| compound | symmetry | case | method | total energy per atom referenced to zero strain [meV atom⁻¹] | uniaxial stress (+ tensile, − compressive) [GPa] |
|---|---|---|---|---|---|
| Ca2VAsO7 | Cm | uniaxial [100] strain of +1%, laterally clamped | GGA-PBEsol | 0.639 | 1.403 |
| AlBP2 | P3m1 | ε_[11-20] = +1%, uniaxial | r²SCAN | 0.908 | 1.865 |